Simulation summary

Ge5Si (I-4m2), +1.6% biaxial strain in the (001) plane by B3PW91 (remark: doubtful: the k-mesh, or the interpolation on it, may be too coarse) → theoretical E$_{gap}$ 1.07 eV
Zn$_{4}$SSe$_{2}$Te (I$\bar{4}$, no. 82) by PET-OMat-S (machine-learned potential) → ΔH$_{f}$ -0.65 eV atom⁻¹